First-principles data

When CuInSe4Sn (I-4) (temperature: 300, doping: 20) is calculated with scattering in proportion to the density of states in r²SCAN with spin-orbit coupling, the Seebeck coefficient with 10²⁰ electrons per cm³ at 300 K, with scattering in proportion to the density of states is 2 μV/K and the Seebeck coefficient with 10²⁰ holes per cm³ at 300 K, with scattering in proportion to the density of states is 109 μV/K. When CaSn4Te5 (I4/mmm) (temperature: 300, doping: 20) is calculated with scattering in proportion to the density of states in r²SCAN with spin-orbit coupling, the Seebeck coefficient with 10²⁰ electrons per cm³ at 300 K, with scattering in proportion to the density of states is -1 μV/K and the Seebeck coefficient with 10²⁰ holes per cm³ at 300 K, with scattering in proportion to the density of states is 0.0 μV/K. We ran scattering in proportion to the density of states in r²SCAN with spin-orbit coupling on AuInSe2 (I-42m) (temperature: 300, doping: 20) and found that its Seebeck coefficient with 10²⁰ electrons per cm³ at 300 K, with scattering in proportion to the density of states is -27 μV/K and its Seebeck coefficient with 10²⁰ holes per cm³ at 300 K, with scattering in proportion to the density of states is 173 μV/K. When Cu2MgSnTe4 (I-42m) (temperature: 300, bands: hse06, doping: 20) is calculated with Boltzmann transport with scattering in proportion to the density of states (r²SCAN's bands fitted to HSE06's, with spin-orbit coupling), the Seebeck coefficient with 10²⁰ electrons per cm³ at 300 K, with scattering in proportion to the density of states is -27 μV/K and the Seebeck coefficient with 10²⁰ holes per cm³ at 300 K, with scattering in proportion to the density of states is 54 μV/K.